{"formula": "the gas-phase dissociative ionization e⁻ + Si(allyl)Cl3 → Si(allyl)Cl2 + Cl⁺ + 2 e⁻", "xc": "PBE0-D3(BJ)//ωB97X-D3(BJ)", "remark": "not checked against measurements", "0 K thermochemical threshold energy [eV]": 17.63}
{"formula": "dissociative electron attachment to gas-phase C2H5Br yielding H⁻ and CH2BrCH2", "case": "parent molecule: bromoethane", "xc": "CCSD(T)//ωB97X-D3(BJ)", "remark": "not checked against measurements", "0 K thermochemical threshold energy [eV]": 3.50}
{"formula": "dissociative electron attachment to gas-phase SiFI2 yielding F⁻ and SiI2", "xc": "ωB97M-V//ωB97X-D3(BJ)", "remark": "not checked against measurements", "0 K thermochemical threshold energy [eV]": 1.26}
{"formula": "the gas-phase dissociative ionization e⁻ + MoCl(CO) → MoCl + CO⁺ + 2 e⁻", "xc": "CCSD(T)//ωB97X-D3(BJ)", "remark": "not checked against measurements", "0 K thermochemical threshold energy [eV]": 15.40}
{"formula": "gas-phase reaction e + CH2FCl → CHFCl + H⁺ + 2e", "xc": "r²SCAN-D4//ωB97X-D3(BJ)", "0 K thermochemical threshold energy [eV]": 17.55}
{"formula": "formation of the C2H3F⁺/F⁻ ion pair in electron collisions with free CH2FCHF molecules", "case": "parent molecule: 1,2-difluoroethyl radical", "xc": "B2GP-PLYP-D3(BJ)//ωB97X-D3(BJ)", "remark": "not checked against measurements", "0 K thermochemical threshold energy [eV]": 8.72}
{"formula": "gas-phase dissociative ionization e⁻ + MoO2Cl(OMe) → MoOCl(OMe)⁺ + O + 2 e⁻", "xc": "ωB97M-V//ωB97X-D3(BJ)", "remark": "not checked against measurements", "0 K thermochemical threshold energy [eV]": 14.34}
{"formula": "gas-phase dissociative electron attachment e⁻ + GeMe3(StBu) → GeMe3⁻ + StBu", "xc": "B2GP-PLYP-D3(BJ)//ωB97X-D3(BJ)", "remark": "not checked against measurements", "0 K thermochemical threshold energy [eV]": 2.26}